With r2SCAN meta-GGA, we obtain for Co₂ZnGa [I4/mmm] an average volume per atom of 12 Å³/atom.